{"formula": "Al5 Co2 Ti1", "sg": "I4/mmm", "case": "Ni atom occupying a Co lattice site, 1 in 8", "xc": "r2SCAN meta-GGA", "substitution energy [eV]": -0.35}
{"formula": "Au1 Cu4 In1", "sg": "F-43m", "case": "Ge atom occupying an In lattice site, 1 in 4", "xc": "DFT (PBEsol)", "substitution energy [eV]": 0.68}
{"formula": "CsCl-type NiAl", "case": "Ir atom occupying a Ni lattice site, 1 in 16", "xc": "SevenNet-0 (machine-learned potential)", "substitution energy [eV]": -0.52}
{"formula": "Cs1 Cu4 S3", "sg": "P4/mmm", "case": "Co atom occupying a Cu lattice site, 1 in 16", "xc": "PET-OMat-S (machine-learned potential)", "substitution energy [eV]": 0.26}
{"formula": "La3ScO6", "sg": "Cmc21", "case": "N substituting for O (site 1 of 4), 1 in 24", "xc": "r2SCAN meta-GGA", "substitution energy [eV]": 5.64}
{"formula": "K3NaCu2As2", "sg": "Pm", "case": "Mg substituting for Na, 1 in 4", "xc": "DFT (PBEsol)", "remark": "doubtful", "substitution energy [eV]": 0.74}
{"formula": "ε-In2S3", "case": "Te atom occupying an In lattice site, 1 in 16", "xc": "SevenNet-0 (machine-learned potential)", "substitution energy [eV]": 1.75}
{"formula": "antimonselite (Sb2Se3)", "case": "Cl atom occupying a Se lattice site (3-fold site), 1 in 24", "xc": "rev-vdW-DF2", "substitution energy [eV]": -0.40}
{"formula": "Al4 Ir3 La2 Pd1", "sg": "P-4m2", "case": "Pt atom occupying a Pd lattice site, 1 in 4", "xc": "HSE06 hybrid DFT", "substitution energy [eV]": -0.60}
{"formula": "Sn3Ge8Si3", "sg": "Cm", "case": "In substituting for Ge (site 5 of 8), 1 in 16", "xc": "BEEF-vdW", "remark": "doubtful: it includes the strain energy of another functional's geometry", "substitution energy [eV]": 0.42}
{"formula": "Bi2 Sb2 Se3 Te3", "case": "I atom occupying a Se lattice site (3-fold site) in a sheet, 1 in 6", "xc": "PBEsol+D3", "remark": "doubtful: it includes the strain energy of another functional's geometry", "substitution energy [eV]": -0.11}
{"formula": "SrNbIr", "sg": "P4/nmm", "case": "Hf substituting for Nb, 1 in 8", "xc": "vdW-DF-cx", "remark": "doubtful: it includes the strain energy of another functional's geometry", "substitution energy [eV]": -0.88}
{"formula": "Au1 Cu4 La2 Si3", "sg": "C222", "case": "Sb atom occupying a Si lattice site (4-fold site), 1 in 9", "xc": "WC", "remark": "doubtful: it includes the strain energy of another functional's geometry", "substitution energy [eV]": -0.20}
{"formula": "Zr2TiSnS8", "sg": "P2/m", "case": "N substituting for S (site 2 of 4), 1 in 16", "xc": "DFT-LDA", "substitution energy [eV]": 1.32}
{"formula": "Ge3 Hf3 Ta2", "sg": "P63/mcm", "case": "Sn atom occupying a Ge lattice site, 1 in 12", "xc": "PET-MAD-S 1.6 (machine-learned potential)", "substitution energy [eV]": 1.18}
{"formula": "In6P4AsSb", "sg": "P3m1", "case": "Si substituting for As, 1 in 4", "xc": "SevenNet-0+D3(BJ) (machine-learned potential)", "substitution energy [eV]": 0.93}
{"formula": "Pb1 Se2", "sg": "I4/mcm", "case": "Sb atom occupying a Se lattice site, 1 in 16", "xc": "OFR2", "remark": "doubtful: it includes the strain energy of another functional's geometry", "substitution energy [eV]": 0.92}
{"formula": "Ce1 Fe2 P2", "sg": "I4/mmm", "case": "La atom occupying a Ce lattice site, 1 in 5", "xc": "HSE06 hybrid DFT", "remark": "doubtful: it includes the strain energy of another functional's geometry", "substitution energy [eV]": 0.63}
{"formula": "Al2 Ga2 P3 Sb1", "sg": "Pm", "case": "Te atom occupying a Sb lattice site, 1 in 4", "xc": "r2SCAN meta-GGA", "substitution energy [eV]": 0.53}
{"formula": "LiPbBr3", "sg": "P21/m", "case": "Cu substituting for Pb, 1 in 6", "xc": "HSE06 hybrid DFT", "substitution energy [eV]": 1.96}
{"formula": "In3 N8 Sc3 Y2", "sg": "C2/m", "case": "P atom occupying a N lattice site (site 3 of 5), 1 in 16", "xc": "HSE06 hybrid DFT", "substitution energy [eV]": 2.43}
{"formula": "Mg2 Pd3 Sn2", "sg": "R3m", "case": "Cd atom occupying a Pd lattice site (site 2 of 3), 1 in 12", "xc": "MACE-MPA-0 (machine-learned potential)", "substitution energy [eV]": 1.60}
{"formula": "Bi2 Ge1 Te4", "sg": "R-3m", "case": "Sc atom occupying a Ge lattice site, 1 in 4", "xc": "DFT-LDA", "remark": "doubtful: it includes the strain energy of another functional's geometry", "substitution energy [eV]": -2.08}
{"formula": "Al1 In1 N4 Sc2", "sg": "Cmmm", "case": "Mg atom occupying an Al lattice site, 1 in 6", "xc": "r2SCAN+SOC", "substitution energy [eV]": 1.38}